DFT results

compound	symmetry	system	functional	result
In5N2P2As	No. 160	+2.4% biaxial (0001) strain at constant perpendicular cell length	r²SCAN+SOC	density of states N(E) averaged over approximately EF ± 0.2 eV 0.070 states/eV per atom
BaAs	No. 187	-	B3LYP	computed minimum direct band gap 2.050 eV
TiTaRu2	Cmcm	-	r²SCAN+SOC	computed bandgap energy 0.00 eV
monoclinic hafnium molybdate	No. 15	under uniaxial strain of +1.5% in the [100] direction	hybrid DFT (HSE06)	lowest optical-branch frequency at the BZ center (negative for an imaginary mode) 65.07 cm^-1